Computed values

According to r2SCAN meta-GGA, titanium niobium carbide (TiNbC) (P3m1) (remark: without LO-TO splitting) has an ω_max(Γ) of 612 cm⁻¹.

According to DFT (PBEsol), SrTl intermetallic (Pm-3m) (remark: without LO-TO splitting) has an ω_max(Γ) of 93 cm⁻¹.